Computed values

## 5-atom In cluster on β-Si3N4(10-10) with 4.5 NH2 and 4.5 NH per nm², lowest-energy isomer identified, without surface reaction
DFT-PBEsol results
remark: the same calculation in r2SCAN+rVV10 missed its lab check; may include a change of the surface itself
ΔE for detaching one adatom to infinite separation on the surface: 0.93 eV

## Mg4 supported on trimethylsilylated α-cristobalite SiO2(101) with OSiMe3 and OH surface densities of 2.4 and 2.4 nm⁻², respectively, lowest-energy isomer identified, without surface reaction
r2SCAN+rVV10 results
remark: this method missed its lab check; an atom lies within the surface; may include a change of the surface itself; includes the cost of raising sunken adatoms to the surface; includes a change of depth between the clusters
ΔE for detaching one adatom to infinite separation on the surface: 0.64 eV